Task: estimate the PBE result for Cd₂MgMoO₆ (space group I4/m) (remark: doubtful).
Answer: hole effective mass m_h* harmonically averaged over directions 3.798 mₑ

Task: estimate the GLLB-SC result for GeHf₅N₈ (space group Pm) (remark: doubtful).
Answer: hole effective mass m_h* harmonically averaged over directions 1.922 mₑ

Task: estimate the PBEsol result for ScInN₂ (space group Pmn2₁) (ε_[001] = +1.6%, uniaxial).
Answer: hole effective mass m_h* harmonically averaged over directions 1.031 mₑ, strain energy per atom 0.866 meV per atom and uniaxial stress (+ tensile, − compressive) 1.221 GPa

Task: estimate the r2SCAN result for ZrSiC₂ (space group P6₃mc).
Answer: hole effective mass m_h* harmonically averaged over directions 0.306 mₑ

Q: What does r2SCAN give for GaAl₃O₆ (space group R3) (-1.2% (0001) biaxial strain) (remark: doubtful)?
A: The hole effective mass m_h* harmonically averaged over directions is 1.824 mₑ.

Q: What does GLLB-SC give for GeSi₂C₃ (space group P6₃mc) (-0.8% (112̄0) biaxial strain)?
A: The hole effective mass m_h* harmonically averaged over directions is 0.656 mₑ.

Task: estimate the PBEsol result for TaSbO₅ (space group I4mm) (remark: doubtful).
Answer: hole effective mass m_h* harmonically averaged over directions 1.477 mₑ

Task: estimate the PBEsol+D3(BJ) result for Ga₂SeS (space group P6₃mc).
Answer: hole effective mass m_h* harmonically averaged over directions 0.275 mₑ

Task: estimate the PBE result for ScInO₃ (space group R3̄c).
Answer: hole effective mass m_h* harmonically averaged over directions 0.776 mₑ

Task: estimate the PBEsol result for Ga₅AlP₃As₃ (space group Pmm2) (ε_[001] = -1%, uniaxial).
Answer: hole effective mass m_h* harmonically averaged over directions 0.173 mₑ, strain energy per atom 0.624 meV per atom and uniaxial stress (+ tensile, − compressive) -0.852 GPa

Q: What does PBE give for CaZn₂N₂ (space group P3̄m1)?
A: The hole effective mass m_h* harmonically averaged over directions is 0.240 mₑ.

Task: estimate the rSCAN result for InAlO₃ (space group P6₃/mmc) (under an applied pressure of 3 GPa).
Answer: hole effective mass m_h* harmonically averaged over directions 1.487 mₑ

Task: estimate the PBE result for LiAlSn₂P₄ (space group I4̄).
Answer: hole effective mass m_h* harmonically averaged over directions 0.288 mₑ

Q: What does LDA give for GeSiP2 (space group P3m1) (at 0.5 GPa) (remark: doubtful)?
A: The hole effective mass m_h* harmonically averaged over directions is 0.431 mₑ.

Task: estimate the PBEsol result for BaSrZr₂O₆ (space group Pmm2) (remark: doubtful).
Answer: hole effective mass m_h* harmonically averaged over directions 1.317 mₑ

Task: estimate the r2SCAN result for YSc3InN5 (space group Cm) (+1.2% uniaxial strain along [010]).
Answer: hole effective mass m_h* harmonically averaged over directions 0.638 mₑ

Q: What does PBEsol give for 1:2 ordered perovskite barium magnesium niobate (ε_[0001] = -1.2%, uniaxial)?
A: The hole effective mass m_h* harmonically averaged over directions is 1.193 mₑ, the strain energy per atom is 1.565 meV per atom and the uniaxial stress (+ tensile, − compressive) is -2.964 GPa.

Task: estimate the PBEsol result for matlockite-type BaFCl (under an applied pressure of 4.5 GPa).
Answer: hole effective mass m_h* harmonically averaged over directions 1.228 mₑ

Task: estimate the r2SCAN+rVV10 result for InB3N4 (space group C2/m) (remark: doubtful).
Answer: hole effective mass m_h* harmonically averaged over directions 1.097 mₑ

Task: estimate the PW91 result for HZO (HfZrO₄) (space group P4̄m2) (+3.38% [110]/[001] shear strain) (remark: doubtful).
Answer: hole effective mass m_h* harmonically averaged over directions 1.628 mₑ

Task: estimate the WC result for Cs₂FeGaS₄ (space group C2) (+1.5% (001) biaxial strain) (remark: doubtful).
Answer: hole effective mass m_h* harmonically averaged over directions 2.883 mₑ

Task: estimate the SCAN result for Cd₂Sc₂InGaO₈ (space group C2/m) (remark: doubtful).
Answer: hole effective mass m_h* harmonically averaged over directions 1.609 mₑ

Task: estimate the PW91 result for TiSn2SiO8 (space group P3m1).
Answer: hole effective mass m_h* harmonically averaged over directions 2.770 mₑ

Task: estimate the PBE result for LaLuAl₂O₆ (space group P4/mmm) (under an applied pressure of 3 GPa) (remark: doubtful).
Answer: hole effective mass m_h* harmonically averaged over directions 0.898 mₑ